Calculated properties

With r²SCAN, we obtain for a Mg interstitial (Mg_i) in zinc-blende InAs (net charge +2 e) (remark: the host's gap nearly or wholly closes in this functional) a Mg self-force constant (same in all directions) of 5.1 eV/Å².